DFT results

LaYCu$_2$Sb$_4$ (P4mm), neutral boron interstitial, 32-atom cell by PBEsol => largest host-atom relaxation distance 0.304 angstrom
L12 Cu$_3$Au, neutral hydrogen interstitial, 32-atom cell by r2SCAN => largest host-atom relaxation distance 0.033 angstrom
TiMoS$_3$Se (P3m1), neutral hydrogen interstitial, 24-atom cell by r2SCAN+D3(BJ) => largest host-atom relaxation distance 0.084 angstrom
CdHgZnS$_3$ (P3m1), neutral native mercury interstitial, under +2% of biaxial strain in the (0001) plane (on the ordered crystal's own axes), 24-atom cell by PBE => largest host-atom relaxation distance 0.818 angstrom
Mg$_4$SnSi$_3$N$_8$ (P-4), neutral nitrogen-site vacancy (next to 1 Si), 32-atom cell by PBEsol => largest host-atom relaxation distance 0.299 angstrom
trigonal Se (P3221), neutral Se interstitial, 27-atom cell by PBE+D3(BJ) => largest host-atom relaxation distance 1.044 angstrom
beta-germanium(IV) nitride, neutral oxygen interstitial, 28-atom cell by PBEsol => largest host-atom relaxation distance 0.434 angstrom
α-rhombohedral boron, neutral native boron interstitial, 48-atom cell by r2SCAN => largest host-atom relaxation distance 0.121 angstrom
rocksalt strontia (Fm-3m), neutral hydrogen interstitial, 32-atom cell by PBE => largest host-atom relaxation distance 0.246 angstrom
zinc silicon nitride (R3m), neutral native nitrogen interstitial, 28-atom cell by PBE => largest host-atom relaxation distance 0.759 angstrom
Hf$_3$ZrO$_8$ (Pmm2), neutral oxygen-site vacancy (site 5 of 6), 24-atom cell by PBE => largest host-atom relaxation distance 0.134 angstrom
WC-type NbN (P-6m2), neutral N interstitial, 36-atom cell by PBE => largest host-atom relaxation distance 0.628 angstrom
ZnPb (Pm-3m), neutral oxygen interstitial, 32-atom cell by PBE => largest host-atom relaxation distance 0.752 angstrom
carbon (Fmmm), neutral oxygen interstitial, 48-atom cell by r2SCAN+rVV10 => largest host-atom relaxation distance 0.152 angstrom